Computed values

formula, symmetry, system, theory, formation enthalpy [eV atom⁻¹]
ThCr2Si2-type BaRu₂As₂, No. 139, no spin, r²SCAN, -0.81
CaSiSe3, P21/c, -, r2SCAN+rVV10, -1.18
Rb₂Pt₃S₄, No. 69, -, r²SCAN, -0.86
CsBr₂F, No. 123, -, r²SCAN, -1.50
ThOs, Pm-3m, -, PBE, -0.09
vacancy-ordered double perovskite Cs2TeCl6, Fm-3m, -, r2SCAN+rVV10, -1.61
Mg₁₅Os₆Sb₂H₃₆, No. 164, -, r²SCAN, -0.41
NiRuAl₂, No. 225, -, r²SCAN, -0.73
OsB2, P63/mmc, -, r²SCAN, -0.22
Li₂NiSi₃, No. 194, -, r²SCAN, -0.34
Cu₆Ga₄S₉, No. 1, no spin, r²SCAN, -0.59
BaRu2Ge2, I4/mmm, -, PBE, -0.44
RaCu, No. 166, -, optB86b-vdW, -0.02
CaCu5-type SrCu5, P6/mmm, -, r²SCAN, -0.05
ThPd₂, No. 139, -, r²SCAN, -0.91
BaAlGeH, No. 156, -, r2SCAN+rVV10, -0.66
NbSiP, No. 129, -, r²SCAN, -0.72
Ta4NbC5, I4/m, -, r²SCAN, -0.68
BaIr2Al2, P4/nmm, -, r²SCAN, -0.76
titanium tritelluride, No. 11, -, rev-vdW-DF2, -0.42
CsTaV2O8, P21/m, -, r²SCAN, -2.74
arsenic oxychloride, No. 129, -, r2SCAN+D4, -0.84
Ni4SnGe3, P21/m, -, r²SCAN, -0.23
Y2Be2SiO7, P-421m, -, LDA, -3.54
gadolinium oxybromide, No. 166, -, r2SCAN+rVV10, -3.17
TmPtAs, No. 194, -, r²SCAN, -1.35
NaPTeO₅, No. 2, -, r²SCAN, -1.94
Pr₂Co₂Si₂I, No. 115, -, r²SCAN, -0.87
EuCo₂Al₉, No. 191, -, r²SCAN, -0.40
ThOsIrSi₂, No. 129, -, r²SCAN, -0.98
ReGa₂Ge, No. 102, -, r²SCAN, -0.09
Na₃YH₂O₂, No. 166, -, r²SCAN, -1.67